1. thermal ALD of rhodium on (111)-oriented rhodium by sequential exposure to Rh(C2H4)2(acetylacetonate) and O2, doses: 10 Pa for 2 s then 100 Pa for 10 s, with 5 s purges, acac: acetylacetonate: a mean-field microkinetic model on r²SCAN+rVV10//rev-vdW-DF2 (worse than guessing on published processes) (remark: this model missed its lab check; depends on steps whose barriers are unknown; the model has no sink for the precursor's carbon, so any that stays limits growth; the slab's lower magnetic state isn't used; no growth of Rh, with solid C favoured; that may be false, as this functional puts deposition too far uphill) net Rh growth per cycle (100 °C) 0.13 atoms/nm²